Computed values

| Compound | Symmetry | Case | Theory | Bader charge of He [e] | Bader volume of He [Å³] |
|---|---|---|---|---|---|
| pentatitanium trisilicide | P63/mcm, No. 193 | He(i) migration, He at the maximum of the energy profile for [001] diffusion, neighboring 6 Ti | r²SCAN | -0.14 | 5.7 |